Simulation summary

crystal, case, theory, remark, isotropic HFCC for lanthanum-139 [MHz], lanthanum-139 axial hyperfine parameter b (with A∥ = a + 2b) [MHz]
hexagonal lanthana, "Al_{La} defect, charge -1, spin 1/2, about Cs symmetry, nucleus: La with 7 O at 2.41 to 2.94 Å, with the most spin, mean of 2 alike", HSE06, "hardly checked against measurements for such a metal; the cell is far too small for this state; the orbital term is left out, and may be large; the isotropic part lacks core polarization", 19.9, 8.81